{"compound": "RhIn6", "space_group": "P4/mmm", "method": "DFT-HSE06", "enthalpy of formation [eV per atom]": -0.17}
{"compound": "intermetallic SrCu4Ga4", "space_group": "I4/m", "method": "DFT-HSE06", "remark": "doubtful: it includes the strain energy of another functional's geometry", "enthalpy of formation [eV per atom]": -0.21}
{"compound": "K2Na2Ag2SbBi", "space_group": "Pm", "method": "HSEsol", "computed bandgap energy [eV]": 1.27}
{"compound": "intermetallic ZrV6Sn4", "space_group": "C2/m", "system": "neutral antisite vanadium on the Sn sublattice (10-fold site), 33-atom cell, μi = μi(pure element)", "method": "DFT-PBEsol", "remark": "doubtful: it relaxed to a cell whose proportions differ from the given one's by over 8%", "formation energy [eV]": 1.59}
{"compound": "Zn2BeSe2Te", "space_group": "P3m1", "system": "neutral Te vacancy, 24-atom host supercell", "method": "DD-r2SCANH", "computed widest gap in the density of states around EF [eV]": 2.603, "computed E_gap (HOMO-LUMO) [eV]": 2.603}
{"compound": "In2Al3P4Sb", "space_group": "R3m", "system": "(11-20) surface, 6.1 Å film", "method": "sX-LDA", "E_vac − E_VBM [eV]": 5.47}
{"compound": "intermetallic Sr2Ag3In6(10-10) slab", "space_group": "P-62m", "system": "d_slab = 21.9 Å", "method": "DFT-PBEsol", "E_vac − EF [eV]": 3.46}
{"compound": "CdNa2SiSeS3", "space_group": "Cm", "method": "DFT-HSE06", "E_mix (ref. Na2CdSiSe4 and Na2CdSiS4, both I-42m) [meV/atom]": 1.892}
{"compound": "intermetallic VCo2Ga", "space_group": "Fm-3m", "method": "PBEsol+SOC", "near-Fermi-level density of states (DOS, window half-width ≈ 0.4 eV) [states/eV per atom]": 0.717, "highest spin moment of any atom [μ_B]": 0.914, "maximum magnitude of the site-projected orbital moment [μ_B]": 0.022}
{"compound": "VOF", "space_group": "Pnma", "system": "(100) surface, 10.5 Å film", "method": "HISS", "computed bandgap energy [eV]": 4.41}
{"compound": "SrBiNO5", "space_group": "P1", "system": "neutral O vacancy (site 6 of 6), 32-atom cell, from the pure elements", "method": "MS-B86bl", "remark": "doubtful: it includes the strain energy of another functional's geometry", "formation energy [eV]": 0.79}
{"compound": "Fe3SnC (iron tin carbide)", "space_group": "Pm-3m", "system": "As dopant on a Sn site, on 1 of 8 sublattice sites", "method": "HISS", "near-Fermi-level density of states (DOS, window half-width ≈ 0.4 eV) [states/eV per atom]": 0.178}